Calculated properties

orthorhombic Mo₃Fe₂O₁₂ by r2SCAN meta-GGA => cell volume per atom 16.5 Å3/atom
(001) tetragonal Mo₇MnCa₂Sr₅NaO₃₂ surface (No. 81) by r²SCAN+rVV10 (remark: from the mean of two faces 0.5 eV apart) => ionization potential (semilocal DFT) 7.59 eV, electron affinity Eea calculated with a semilocal XC functional 6.16 eV